DFT results

Crystal; Space group; Method; Remark; Result
Y2ScInN4; R3m; LDA; -; hole conductivity effective mass (directional harmonic mean) 0.422 m₀
AuInSe2; I4/mcm; PET-OMAD-S (machine-learned potential); without LO-TO splitting; top zone-centre optical mode 232 cm^-1